DFT results

| Crystal | Space group | System | Functional | Result |
|---|---|---|---|---|
| tetragonal YSi2 | - | Mg_Si defect, on 1 of 20 sublattice sites | BEEF-vdW | N(E) within ~0.4 eV of EF 0.422 states/eV per atom |
| CoAg | P-3m1 | Au substituting for Ag, 1 in 18 | DFT (PBEsol) | N(E) within ~0.4 eV of EF 0.701 states/eV per atom; electron spin polarization in an energy window around EF -55.78 %; total magnetic moment per cell 31.11 Bohr magnetons; highest spin moment of any atom 1.798 Bohr magnetons |